{"compound": "HfRh₄In₂Si", "space_group": "P4/mmm, no. 123", "system": "+2% biaxial strain parallel to (001)", "method": "DFT-HSE06", "mean atomic volume [Å3/atom]": 16}
{"compound": "NbAgCu4", "space_group": "F-43m", "method": "PET-OMat-S (machine-learned potential)", "bulk modulus B_0 [GPa]": 146}
{"compound": "Zn₅Ir₆Al", "space_group": "Immm, no. 71", "system": "+1% uniaxial deformation along [100]", "method": "DFT-r2SCAN", "mean atomic volume [Å3/atom]": 14}
{"compound": "ordered In₀.₅Ga₀.₅Sb", "space_group": "P3m1, no. 156", "method": "DFT-r2SCAN", "wavenumber of the lowest-lying optical phonon at the Brillouin zone centre (negative if imaginary) [cm-1]": 33.00}
{"compound": "SrAuS₂", "space_group": "C2/m, no. 12", "method": "MGGAC", "m_e* [m_e]": 0.29}
{"compound": "Cr₄CoGaS₈", "space_group": "F4̄3m, no. 216", "method": "MACE-MPA-0 (machine-learned potential)", "mean atomic volume [Å3/atom]": 18}
{"compound": "Cu2HgZrS2Te2", "space_group": "C2", "system": "-2.25% uniaxial strain along [001]", "method": "DFT-HSE06", "lattice constant a [Å]": 13.19, "b lattice parameter [Å]": 5.963, "unit-cell parameter c [Å]": 5.787, "mass per unit volume [g cm⁻³]": 5.968, "mean NN distance [Å]": 2.454, "smallest first-neighbour distance of sulfur [Å]": 2.325}
{"compound": "PtIn2", "space_group": "I4/mcm", "system": "on the lattice of RhIn2", "method": "DFT-HSE06", "DOS within ~0.4 eV of E_F [states/eV per atom]": 0.370}
{"compound": "Cs2SnF6", "space_group": "Fm-3m", "method": "DFT (LDA)", "mean atomic volume [Å3/atom]": 19}
{"compound": "ordered Sc₀.₂In₀.₄Ga₀.₄N", "space_group": "Imm2, no. 44", "method": "DFT-PBEsol", "m_h* (harmonic average over directions) [m_e]": 0.586, "G_VRH [GPa]": 60.83, "Young's modulus (Voigt–Reuss–Hill average) [GPa]": 161.3, "Hill-averaged Poisson ratio": 0.326, "v_L (polycrystal) [km s⁻¹]": 6.294}
{"compound": "ordered BaGeAs₀.₅P₁.₅", "space_group": "C2, no. 5", "system": "+1.6% uniaxial deformation along [001]", "method": "M11", "computed E_g^dir [eV]": 5.082}
{"compound": "C₃H₆N₈", "space_group": "P1̄, no. 2", "system": "+2% (001) biaxial strain, out-of-plane dimension fixed", "method": "r2SCAN+D3(BJ)", "mean NN distance [Å]": 1.165, "smallest first-neighbour distance of carbon [Å]": 1.306, "maximum first-shell C–neighbour separation r_max [Å]": 1.389}